crystal, symmetry, case, functional, calculated maximum gap around the Fermi energy [eV], calculated E_gap (HOMO-LUMO) [eV]
orthorhombic AuAsTe, "Pca2₁, #29", "neutral Te vacancy, 24-atom supercell", PBE0-1/3+SOC, 0.894, 0.894